Simulation summary

compound, space group, system, method, remark, surface formation energy with respect to the bulk and H₂ molecules [J/m^2]
zinc blende Si₀.₅Ge₀.₅ (110), -, "H-passivated thin film, t = 3.9 Å", PBEsol, -, 0.245
hexagonal-diamond Ge, P63/mmc, "(0001) surface, 16.7 Å film, hydrogen-capped", rSCAN, doubtful: it includes the strain energy of another functional's geometry, 0.267
4H-carborundum (10-10), -, "H-passivated thin film, t = 5.3 Å", LDA, doubtful: it includes the strain energy of another functional's geometry, -0.297
c-elemental silicon (111), -, "H-passivated thin film, t = 15.8 Å", PBE, -, 0.095